Relaxed structures from a DFT study of a neutral S atom on Si's site in clean Si(001)-2×1, with its top layer of P

They can include metastable forms and reference structures, such as a clean host or a free molecule. Learned potentials proposed many of the starting structures, and made any amorphous part.

A slab (H32P16SSi207), relaxed in r2SCAN+rVV10 with the first 64 atoms held:
256
Lattice="15.3748 0 0 0 15.3748 0 0 0 32.5" pbc="T T F"
H 1.133 1.922 6
H 2.711 1.922 6
H 4.977 1.922 6
H 6.554 1.922 6
H 8.82 1.922 6
H 10.398 1.922 6
H 12.664 1.922 6
H 14.242 1.922 6
H 1.133 5.766 6
H 2.711 5.766 6
H 4.977 5.766 6
H 6.554 5.766 6
H 8.82 5.766 6
H 10.398 5.766 6
H 12.664 5.766 6
H 14.242 5.766 6
H 1.133 9.609 6
H 2.711 9.609 6
H 4.977 9.609 6
H 6.554 9.609 6
H 8.82 9.609 6
H 10.398 9.609 6
H 12.664 9.609 6
H 14.242 9.609 6
H 1.133 13.453 6
H 2.711 13.453 6
H 4.977 13.453 6
H 6.554 13.453 6
H 8.82 13.453 6
H 10.398 13.453 6
H 12.664 13.453 6
H 14.242 13.453 6
Si 0 1.922 6.968
Si 3.844 1.922 6.968
Si 7.687 1.922 6.968
Si 11.531 1.922 6.968
Si 0 5.766 6.968
Si 3.844 5.766 6.968
Si 7.687 5.766 6.968
Si 11.531 5.766 6.968
Si 0 9.609 6.968
Si 3.844 9.609 6.968
Si 7.687 9.609 6.968
Si 11.531 9.609 6.968
Si 0 13.453 6.968
Si 3.844 13.453 6.968
Si 7.687 13.453 6.968
Si 11.531 13.453 6.968
Si 0 0 8.327
Si 3.844 0 8.327
Si 7.687 0 8.327
Si 11.531 0 8.327
Si 0 3.844 8.327
Si 3.844 3.844 8.327
Si 7.687 3.844 8.327
Si 11.531 3.844 8.327
Si 0 7.687 8.327
Si 3.844 7.687 8.327
Si 7.687 7.687 8.327
Si 11.531 7.687 8.327
Si 0 11.531 8.327
Si 3.844 11.531 8.327
Si 7.687 11.531 8.327
Si 11.531 11.531 8.327
Si 1.921 -0.001 9.681
Si 5.766 0 9.69
Si 9.61 0 9.679
Si 13.453 0.001 9.689
Si 1.922 3.844 9.679
Si 5.766 3.844 9.689
Si 9.61 3.844 9.679
Si 13.453 3.844 9.689
Si 1.922 7.687 9.679
Si 5.766 7.687 9.689
Si 9.61 7.687 9.678
Si 13.453 7.687 9.689
Si 1.921 11.532 9.681
Si 5.766 11.531 9.689
Si 9.61 11.531 9.679
Si 13.453 11.53 9.689
Si 1.921 1.923 11.034
Si 9.61 1.923 11.033
Si 1.921 5.766 11.034
Si 9.61 5.766 11.032
Si 1.921 9.608 11.033
Si 9.61 9.608 11.033
Si 1.918 13.453 11.038
Si 9.611 13.453 11.033
Si 5.766 1.923 11.052
Si 13.453 1.923 11.052
Si 5.766 5.766 11.051
Si 13.453 5.766 11.051
Si 5.766 9.608 11.052
Si 13.453 9.608 11.052
Si 5.766 13.453 11.052
Si 13.452 13.452 11.05
Si 0.01 1.925 12.403
Si 3.833 1.924 12.4
Si 7.7 1.923 12.4
Si 11.521 1.924 12.401
Si 0.01 5.766 12.402
Si 3.833 5.766 12.4
Si 7.7 5.766 12.4
Si 11.52 5.766 12.401
Si 0.011 9.607 12.403
Si 3.833 9.608 12.4
Si 7.7 9.608 12.4
Si 11.521 9.608 12.401
Si 0.003 13.452 12.406
Si 3.833 13.452 12.402
Si 7.7 13.452 12.401
Si 11.522 13.452 12.401
Si 0.011 0.003 13.762
Si 3.828 0.002 13.758
Si 7.708 0.001 13.758
Si 11.516 0.001 13.759
Si 0.015 3.847 13.764
Si 3.826 3.845 13.759
Si 7.706 3.845 13.759
Si 11.515 3.846 13.761
Si 0.015 7.685 13.764
Si 3.826 7.687 13.76
Si 7.706 7.687 13.76
Si 11.515 7.686 13.761
Si 0.011 11.526 13.764
Si 3.827 11.528 13.759
Si 7.708 11.529 13.759
Si 11.516 11.529 13.76
Si 5.769 0.001 15.079
Si 13.448 0.011 15.091
Si 5.766 3.846 15.08
Si 13.45 3.85 15.089
Si 5.767 7.687 15.081
Si 13.45 7.684 15.09
Si 5.768 11.528 15.079
Si 13.448 11.519 15.092
Si 1.92 15.373 15.147
Si 9.614 0 15.152
Si 1.922 3.847 15.156
Si 9.61 3.846 15.156
Si 1.922 7.686 15.156
Si 9.61 7.687 15.156
Si 1.921 11.531 15.15
Si 9.613 11.53 15.154
Si 5.768 1.924 16.422
Si 13.441 1.936 16.442
Si 5.766 5.766 16.426
Si 13.447 5.767 16.442
Si 5.769 9.607 16.425
Si 13.44 9.595 16.447
Si 5.771 13.452 16.419
Si 13.462 13.453 16.418
Si 1.913 1.918 16.518
Si 9.614 1.922 16.526
Si 1.922 5.767 16.536
Si 9.61 5.767 16.533
Si 1.916 9.61 16.524
Si 9.613 9.609 16.529
Si 1.932 13.453 16.522
Si 9.616 13.453 16.525
Si 3.89 1.909 17.815
Si 7.641 1.919 17.828
Si 15.319 1.926 17.837
Si 3.902 5.767 17.841
Si 7.633 5.767 17.838
Si 15.319 5.767 17.846
Si 3.894 9.618 17.824
Si 7.641 9.613 17.833
Si 15.319 9.605 17.841
Si 3.908 13.451 17.832
Si 7.638 13.451 17.827
Si 11.599 13.452 17.823
Si 15.333 13.453 17.824
Si 11.571 1.944 17.861
Si 11.576 5.769 17.857
Si 11.569 9.588 17.867
Si 3.934 -0.001 19.189
Si 11.63 0 19.181
Si 3.901 3.822 19.173
Si 7.612 3.839 19.188
Si 15.286 3.845 19.204
Si 11.575 3.87 19.245
Si 3.909 7.704 19.186
Si 7.611 7.692 19.193
Si 15.286 7.687 19.208
Si 3.94 11.531 19.195
Si 7.619 11.533 19.191
Si 11.628 11.534 19.186
Si 15.314 11.535 19.186
Si 7.615 15.372 19.184
Si 15.312 15.372 19.184
Si 11.571 7.662 19.254
Si 1.916 3.84 20.391
Si 1.918 7.691 20.395
Si 1.938 11.532 20.386
Si 9.628 11.535 20.37
Si 1.935 15.372 20.385
Si 9.627 15.371 20.358
Si 9.565 3.877 20.466
Si 9.558 7.667 20.477
Si 5.779 0 20.706
Si 5.751 3.783 20.662
Si 13.443 3.848 20.725
Si 5.762 7.74 20.683
Si 13.443 7.689 20.731
Si 5.783 11.525 20.714
Si 13.477 11.538 20.696
Si 13.474 15.371 20.695
Si 9.636 13.459 21.648
Si 1.944 1.917 21.672
Si 9.636 1.898 21.667
Si 1.928 5.764 21.672
Si 1.951 9.614 21.676
Si 9.639 9.64 21.689
Si 1.944 13.453 21.673
Si 9.456 5.767 21.849
Si 5.725 5.75 21.957
Si 13.481 1.907 22.121
Si 13.483 9.632 22.126
Si 5.791 13.454 22.121
Si 13.477 13.455 22.12
Si 5.809 1.903 22.153
Si 13.4 5.766 22.151
Si 5.829 9.626 22.171
Si 0.245 1.916 23.239
Si 3.649 1.914 23.236
Si 11.347 1.864 23.225
S 7.648 5.727 23.175
Si 0.213 5.766 23.237
Si 3.652 5.762 23.223
Si 0.248 9.617 23.238
Si 3.659 9.615 23.237
Si 11.356 9.675 23.244
Si 0.243 13.453 23.239
Si 3.649 13.453 23.237
Si 7.943 13.464 23.219
Si 11.335 13.456 23.223
Si 7.979 1.809 23.275
Si 7.996 9.722 23.312
Si 11.243 5.795 23.383
P 0.793 3.843 24.506
P 3.093 3.844 24.502
P 0.796 7.688 24.505
P 3.097 7.684 24.501
P 0.797 11.534 24.515
P 3.095 11.533 24.512
P 8.493 11.631 24.531
P 10.796 11.581 24.524
P 8.495 15.305 24.529
P 10.797 15.343 24.516
P 0.795 15.372 24.515
P 3.093 15.373 24.512
P 10.778 3.699 24.567
P 10.824 7.862 24.612
P 8.598 3.535 24.657
P 8.652 8.086 24.755

A slab (H32P16SSi207), relaxed in r2SCAN+rVV10 with the first 64 atoms held:
256
Lattice="15.3748 0 0 0 15.3748 0 0 0 32.5" pbc="T T F"
H 1.133 1.922 6
H 2.711 1.922 6
H 4.977 1.922 6
H 6.554 1.922 6
H 8.82 1.922 6
H 10.398 1.922 6
H 12.664 1.922 6
H 14.242 1.922 6
H 1.133 5.766 6
H 2.711 5.766 6
H 4.977 5.766 6
H 6.554 5.766 6
H 8.82 5.766 6
H 10.398 5.766 6
H 12.664 5.766 6
H 14.242 5.766 6
H 1.133 9.609 6
H 2.711 9.609 6
H 4.977 9.609 6
H 6.554 9.609 6
H 8.82 9.609 6
H 10.398 9.609 6
H 12.664 9.609 6
H 14.242 9.609 6
H 1.133 13.453 6
H 2.711 13.453 6
H 4.977 13.453 6
H 6.554 13.453 6
H 8.82 13.453 6
H 10.398 13.453 6
H 12.664 13.453 6
H 14.242 13.453 6
Si 0 1.922 6.968
Si 3.844 1.922 6.968
Si 7.687 1.922 6.968
Si 11.531 1.922 6.968
Si 0 5.766 6.968
Si 3.844 5.766 6.968
Si 7.687 5.766 6.968
Si 11.531 5.766 6.968
Si 0 9.609 6.968
Si 3.844 9.609 6.968
Si 7.687 9.609 6.968
Si 11.531 9.609 6.968
Si 0 13.453 6.968
Si 3.844 13.453 6.968
Si 7.687 13.453 6.968
Si 11.531 13.453 6.968
Si 0 0 8.327
Si 3.844 0 8.327
Si 7.687 0 8.327
Si 11.531 0 8.327
Si 0 3.844 8.327
Si 3.844 3.844 8.327
Si 7.687 3.844 8.327
Si 11.531 3.844 8.327
Si 0 7.687 8.327
Si 3.844 7.687 8.327
Si 7.687 7.687 8.327
Si 11.531 7.687 8.327
Si 0 11.531 8.327
Si 3.844 11.531 8.327
Si 7.687 11.531 8.327
Si 11.531 11.531 8.327
Si 1.921 -0.001 9.681
Si 5.766 0 9.689
Si 9.61 0 9.679
Si 13.453 0.001 9.689
Si 1.922 3.844 9.679
Si 5.766 3.844 9.689
Si 9.61 3.844 9.678
Si 13.453 3.844 9.689
Si 1.922 7.687 9.679
Si 5.766 7.687 9.689
Si 9.61 7.687 9.679
Si 13.453 7.687 9.689
Si 1.921 11.532 9.681
Si 5.766 11.531 9.689
Si 9.61 11.531 9.679
Si 13.453 11.53 9.689
Si 1.921 1.923 11.033
Si 9.61 1.923 11.033
Si 1.921 5.765 11.034
Si 9.61 5.765 11.032
Si 1.921 9.608 11.033
Si 9.61 9.608 11.033
Si 1.918 13.453 11.038
Si 9.611 13.453 11.033
Si 5.766 1.923 11.052
Si 13.453 1.923 11.052
Si 5.766 5.765 11.051
Si 13.453 5.765 11.051
Si 5.766 9.608 11.051
Si 13.453 9.608 11.052
Si 5.766 13.453 11.052
Si 13.452 13.453 11.05
Si 0.011 1.925 12.403
Si 3.833 1.924 12.4
Si 7.7 1.923 12.4
Si 11.521 1.923 12.401
Si 0.01 5.765 12.402
Si 3.833 5.765 12.4
Si 7.7 5.765 12.4
Si 11.52 5.765 12.401
Si 0.011 9.606 12.403
Si 3.833 9.607 12.4
Si 7.7 9.608 12.4
Si 11.521 9.608 12.401
Si 0.003 13.453 12.406
Si 3.833 13.453 12.402
Si 7.7 13.453 12.401
Si 11.522 13.453 12.401
Si 0.011 0.005 13.763
Si 3.827 0.003 13.758
Si 7.708 0.001 13.759
Si 11.516 0.002 13.759
Si 0.015 3.846 13.764
Si 3.826 3.845 13.76
Si 7.706 3.845 13.76
Si 11.515 3.845 13.761
Si 0.015 7.684 13.764
Si 3.826 7.686 13.76
Si 7.706 7.686 13.759
Si 11.515 7.686 13.761
Si 0.011 11.527 13.762
Si 3.828 11.529 13.758
Si 7.708 11.53 13.758
Si 11.516 11.53 13.759
Si 1.92 0 15.149
Si 5.768 0.002 15.079
Si 13.448 0.012 15.092
Si 5.767 3.845 15.081
Si 13.45 3.848 15.09
Si 5.766 7.686 15.08
Si 13.45 7.682 15.089
Si 1.92 11.532 15.148
Si 5.769 11.529 15.079
Si 13.448 11.52 15.091
Si 9.614 0.001 15.153
Si 1.922 3.846 15.156
Si 9.61 3.845 15.156
Si 1.922 7.685 15.156
Si 9.61 7.686 15.156
Si 9.614 11.531 15.153
Si 5.769 1.924 16.424
Si 13.44 1.936 16.445
Si 5.766 5.765 16.426
Si 13.447 5.765 16.442
Si 5.769 9.607 16.423
Si 13.441 9.594 16.444
Si 5.771 13.453 16.419
Si 13.462 13.453 16.417
Si 1.915 1.92 16.522
Si 9.613 1.922 16.528
Si 1.922 5.765 16.536
Si 9.61 5.765 16.533
Si 1.914 9.612 16.52
Si 9.614 9.609 16.527
Si 1.932 13.453 16.522
Si 9.616 13.453 16.525
Si 3.893 1.911 17.822
Si 7.641 1.918 17.831
Si 15.319 1.926 17.84
Si 3.903 5.765 17.841
Si 7.633 5.765 17.838
Si 15.319 5.765 17.846
Si 3.891 9.621 17.819
Si 7.641 9.612 17.829
Si 15.319 9.604 17.839
Si 3.908 13.454 17.832
Si 7.638 13.453 17.827
Si 11.599 13.453 17.823
Si 15.333 13.453 17.824
Si 11.57 1.944 17.865
Si 11.576 5.764 17.857
Si 11.571 9.587 17.863
Si 3.937 0 19.193
Si 3.907 3.825 19.182
Si 7.611 3.839 19.191
Si 15.286 3.844 19.207
Si 3.904 7.708 19.178
Si 7.612 7.692 19.19
Si 11.573 7.661 19.248
Si 15.286 7.686 19.206
Si 3.936 11.532 19.191
Si 7.617 11.533 19.186
Si 11.63 11.532 19.182
Si 15.313 11.534 19.185
Si 7.617 15.372 19.188
Si 11.629 15.373 19.184
Si 15.313 15.371 19.185
Si 11.572 3.869 19.251
Si 1.918 3.84 20.394
Si 1.917 7.691 20.392
Si 1.936 11.533 20.385
Si 9.627 11.535 20.361
Si 1.937 15.373 20.386
Si 9.627 15.37 20.365
Si 9.56 3.868 20.473
Si 9.562 7.658 20.469
Si 5.781 0.004 20.711
Si 5.759 3.788 20.676
Si 13.443 3.844 20.729
Si 5.755 7.746 20.669
Si 13.443 7.685 20.727
Si 5.78 11.529 20.708
Si 13.476 11.536 20.695
Si 13.476 15.369 20.696
Si 9.637 13.451 21.647
Si 1.948 1.917 21.675
Si 9.638 1.892 21.68
Si 1.929 5.766 21.672
Si 1.946 9.614 21.674
Si 9.637 9.636 21.673
Si 1.944 13.453 21.673
Si 9.455 5.765 21.849
Si 5.725 5.771 21.957
Si 13.483 1.902 22.124
Si 13.482 9.627 22.122
Si 5.791 13.452 22.121
Si 13.478 13.452 22.12
Si 5.822 1.904 22.165
Si 13.401 5.766 22.151
Si 5.815 9.628 22.159
Si 0.247 1.915 23.239
Si 3.655 1.915 23.236
Si 11.353 1.858 23.236
Si 0.213 5.766 23.238
Si 3.652 5.766 23.224
S 7.648 5.777 23.176
Si 0.246 9.616 23.239
Si 3.652 9.616 23.237
Si 11.349 9.671 23.231
Si 7.944 13.449 23.218
Si 0.243 13.453 23.239
Si 3.649 13.452 23.237
Si 11.335 13.451 23.222
Si 7.991 1.807 23.298
Si 7.984 9.723 23.286
Si 11.243 5.755 23.382
P 0.795 3.843 24.506
P 3.096 3.845 24.502
P 0.794 7.688 24.506
P 3.094 7.686 24.503
P 0.795 11.534 24.515
P 3.093 11.533 24.512
P 8.495 11.612 24.53
P 10.797 11.569 24.519
P 8.496 15.284 24.531
P 10.798 15.331 24.521
P 0.796 15.372 24.516
P 3.095 15.372 24.512
P 10.808 3.678 24.596
P 10.791 7.843 24.581
P 8.631 3.478 24.716
P 8.613 8.024 24.686

A slab (H32P16SSi207), relaxed in r2SCAN+rVV10 with the first 64 atoms held:
256
Lattice="15.3748 0 0 0 15.3748 0 0 0 32.5" pbc="T T F"
H 1.133 1.922 6
H 2.711 1.922 6
H 4.977 1.922 6
H 6.554 1.922 6
H 8.82 1.922 6
H 10.398 1.922 6
H 12.664 1.922 6
H 14.242 1.922 6
H 1.133 5.766 6
H 2.711 5.766 6
H 4.977 5.766 6
H 6.554 5.766 6
H 8.82 5.766 6
H 10.398 5.766 6
H 12.664 5.766 6
H 14.242 5.766 6
H 1.133 9.609 6
H 2.711 9.609 6
H 4.977 9.609 6
H 6.554 9.609 6
H 8.82 9.609 6
H 10.398 9.609 6
H 12.664 9.609 6
H 14.242 9.609 6
H 1.133 13.453 6
H 2.711 13.453 6
H 4.977 13.453 6
H 6.554 13.453 6
H 8.82 13.453 6
H 10.398 13.453 6
H 12.664 13.453 6
H 14.242 13.453 6
Si 0 1.922 6.968
Si 3.844 1.922 6.968
Si 7.687 1.922 6.968
Si 11.531 1.922 6.968
Si 0 5.766 6.968
Si 3.844 5.766 6.968
Si 7.687 5.766 6.968
Si 11.531 5.766 6.968
Si 0 9.609 6.968
Si 3.844 9.609 6.968
Si 7.687 9.609 6.968
Si 11.531 9.609 6.968
Si 0 13.453 6.968
Si 3.844 13.453 6.968
Si 7.687 13.453 6.968
Si 11.531 13.453 6.968
Si 0 0 8.327
Si 3.844 0 8.327
Si 7.687 0 8.327
Si 11.531 0 8.327
Si 0 3.844 8.327
Si 3.844 3.844 8.327
Si 7.687 3.844 8.327
Si 11.531 3.844 8.327
Si 0 7.687 8.327
Si 3.844 7.687 8.327
Si 7.687 7.687 8.327
Si 11.531 7.687 8.327
Si 0 11.531 8.327
Si 3.844 11.531 8.327
Si 7.687 11.531 8.327
Si 11.531 11.531 8.327
Si 1.921 0 9.681
Si 5.766 0 9.689
Si 9.61 0 9.679
Si 13.453 0.001 9.689
Si 1.922 3.844 9.679
Si 5.766 3.844 9.689
Si 9.61 3.844 9.679
Si 13.453 3.844 9.689
Si 1.922 7.687 9.679
Si 5.766 7.687 9.689
Si 9.61 7.687 9.679
Si 13.453 7.687 9.689
Si 1.921 11.532 9.681
Si 5.766 11.531 9.689
Si 9.61 11.531 9.679
Si 13.453 11.53 9.689
Si 1.921 1.923 11.034
Si 9.61 1.922 11.033
Si 1.921 5.766 11.034
Si 9.61 5.766 11.032
Si 1.921 9.609 11.034
Si 9.611 9.609 11.033
Si 1.918 13.453 11.037
Si 9.61 13.453 11.033
Si 13.451 13.453 11.049
Si 5.767 1.922 11.052
Si 13.453 1.923 11.052
Si 5.766 5.766 11.051
Si 13.453 5.766 11.051
Si 5.767 9.609 11.052
Si 13.453 9.609 11.052
Si 5.766 13.453 11.052
Si 0.011 1.924 12.404
Si 3.833 1.923 12.4
Si 7.7 1.923 12.401
Si 11.521 1.923 12.402
Si 0.01 5.766 12.402
Si 3.833 5.766 12.4
Si 7.7 5.765 12.4
Si 11.52 5.766 12.401
Si 0.011 9.608 12.404
Si 3.833 9.608 12.4
Si 7.7 9.609 12.401
Si 11.521 9.608 12.402
Si 0.003 13.453 12.404
Si 3.832 13.453 12.401
Si 7.7 13.453 12.4
Si 11.522 13.453 12.401
Si 0.011 0.002 13.763
Si 3.828 0.001 13.758
Si 7.708 0 13.759
Si 11.516 0.001 13.759
Si 0.015 3.846 13.764
Si 3.827 3.845 13.759
Si 7.707 3.845 13.76
Si 11.514 3.845 13.761
Si 0.014 7.685 13.764
Si 3.827 7.686 13.759
Si 7.707 7.686 13.76
Si 11.514 7.686 13.761
Si 0.011 11.53 13.763
Si 3.828 11.53 13.758
Si 7.708 11.531 13.758
Si 11.516 11.531 13.759
Si 5.769 0 15.079
Si 13.448 0.009 15.092
Si 5.767 3.845 15.081
Si 13.45 3.848 15.089
Si 5.767 7.686 15.081
Si 13.45 7.683 15.089
Si 1.92 11.534 15.148
Si 5.769 11.532 15.079
Si 13.448 11.522 15.092
Si 1.92 15.372 15.149
Si 9.614 -0.001 15.153
Si 1.922 3.845 15.155
Si 9.61 3.845 15.156
Si 1.922 7.686 15.154
Si 9.61 7.686 15.156
Si 9.614 11.532 15.153
Si 5.767 1.922 16.421
Si 13.441 1.934 16.443
Si 5.767 5.765 16.427
Si 13.445 5.766 16.441
Si 5.767 9.609 16.421
Si 13.441 9.597 16.442
Si 5.774 13.453 16.424
Si 13.461 13.453 16.422
Si 1.913 1.918 16.519
Si 9.613 1.921 16.527
Si 1.922 5.766 16.532
Si 9.609 5.766 16.534
Si 1.912 9.614 16.518
Si 9.613 9.61 16.527
Si 1.938 13.453 16.526
Si 9.617 13.453 16.528
Si 3.889 1.907 17.816
Si 7.639 1.915 17.828
Si 15.318 1.926 17.839
Si 3.901 5.766 17.837
Si 7.634 5.765 17.84
Si 15.32 5.766 17.842
Si 3.889 9.625 17.815
Si 7.639 9.616 17.827
Si 15.318 9.605 17.839
Si 3.915 13.453 17.841
Si 7.641 13.453 17.834
Si 11.596 13.453 17.83
Si 15.336 13.453 17.823
Si 11.571 1.941 17.861
Si 11.575 5.765 17.857
Si 11.572 9.59 17.861
Si 3.944 0.003 19.199
Si 7.62 0 19.193
Si 11.627 0.001 19.189
Si 3.899 3.82 19.169
Si 7.606 3.833 19.188
Si 15.284 3.847 19.205
Si 11.571 3.865 19.246
Si 3.899 7.712 19.169
Si 7.605 7.698 19.187
Si 11.571 7.666 19.245
Si 15.284 7.684 19.205
Si 3.944 11.528 19.199
Si 7.62 11.531 19.193
Si 11.627 11.53 19.188
Si 15.318 11.535 19.183
Si 15.318 15.371 19.184
Si 1.94 -0.001 20.387
Si 9.627 0.003 20.377
Si 1.915 3.84 20.39
Si 1.915 7.692 20.39
Si 1.94 11.532 20.387
Si 9.628 11.528 20.376
Si 9.56 3.861 20.464
Si 9.56 7.669 20.462
Si 5.79 0.011 20.723
Si 5.744 3.782 20.663
Si 13.44 3.847 20.728
Si 13.44 7.684 20.727
Si 5.743 7.75 20.662
Si 5.789 11.521 20.722
Si 13.481 11.538 20.692
Si 13.481 15.367 20.692
Si 1.954 1.919 21.675
Si 9.633 1.901 21.698
Si 1.922 5.766 21.67
Si 1.954 9.613 21.675
Si 9.633 9.63 21.696
Si 1.95 13.453 21.674
Si 9.642 13.453 21.653
Si 9.411 5.766 21.815
Si 5.712 5.767 21.928
Si 13.496 1.902 22.115
Si 13.496 9.629 22.115
Si 5.797 13.453 22.126
Si 13.486 13.453 22.118
Si 5.832 1.915 22.179
Si 13.395 5.766 22.157
Si 5.831 9.616 22.179
S 7.598 5.769 23.085
Si 0.254 1.916 23.239
Si 3.659 1.918 23.24
Si 11.373 1.864 23.226
Si 0.211 5.766 23.243
Si 3.651 5.766 23.215
Si 0.253 9.616 23.239
Si 3.658 9.613 23.24
Si 11.373 9.667 23.225
Si 0.249 13.453 23.24
Si 3.653 13.453 23.24
Si 7.951 13.452 23.224
Si 11.346 13.452 23.223
Si 8.001 1.814 23.337
Si 11.21 5.764 23.338
Si 8.001 9.717 23.335
P 3.098 -0.001 24.514
P 0.797 3.843 24.508
P 3.097 3.849 24.501
P 0.796 7.689 24.509
P 3.096 7.682 24.501
P 0.799 11.533 24.517
P 3.097 11.532 24.513
P 8.509 11.624 24.54
P 10.813 11.567 24.52
P 8.509 15.28 24.54
P 10.812 15.338 24.521
P 0.8 15.373 24.517
P 10.851 3.706 24.557
P 10.851 7.823 24.554
P 8.689 3.453 24.82
P 8.689 8.075 24.817
